Computed values

* K2CuGaP2 (#59): an independent-particle absorption spectrum (r²SCAN+rVV10, shifted to HSE06's gap) birefringence at 589 nm 1.536, real part of the complex refractive index at 589 nm 3.39, calculated offset of the absorption edge above Eg 0.08 eV
* ClF (P21/c): an independent-particle absorption spectrum (r²SCAN+rVV10, shifted to HSE06's gap) birefringence at 589 nm 0.639, real part of the complex refractive index at 589 nm 1.90, calculated offset of the absorption edge above Eg 0.62 eV